Computed values

Task: estimate the r2SCAN molecular dynamics result for the recoil ejection of AlCl from the surface of clean Al(110) surface after addition of 13.3 Cl/nm² (kick along the outward normal to the group fragment of 1 Al and 1 Cl as a whole with ligands that it shared with its neighbours, which has 6 Al-Al and 1 Cl-Al bonds to the surface and whose Al lies 5.69 Å below the highest atom, 0.90 nm² cell at 0 K, one trajectory after a recoil of 6.039 eV, the departing fragment being the kicked atoms with any ligands that hung on them, less any that have broken away) (remark: may be off, as the trajectory didn't conserve energy well).
Answer: drag-back force on the escaping fragment at 643.1 fs -0.65 eV/Å, drag-back force on the escaping fragment at 767.77 fs -1.29 eV/Å, drag-back force on the escaping fragment at 892.43 fs 0.13 eV/Å, drag-back force on the escaping fragment at 1013.2 fs -0.95 eV/Å, drag-back force on the escaping fragment at 1017.1 fs -0.96 eV/Å and drag-back force on the escaping fragment at 1032.68 fs -0.70 eV/Å